Calculated properties

formula & case & theory & remark & upward shift of the SiO2 band edges relative to silicon caused by the dopant [eV] \\
\hline
interfacial La_Si in the abrupt model of SiO2 on Si(111) & 1.95×10¹⁴ atoms/cm² & HSE06 & includes band bending; a lone dopant may differ; an idealized interface; this method failed its lab check & 0.30 \\
substitutional As at the SiO2/Si(001) interface, Si site, dimer model & 0.84×10¹⁴ atoms/cm² & r2SCAN & includes band bending; an idealized interface; this method failed its lab check & -0.34 \\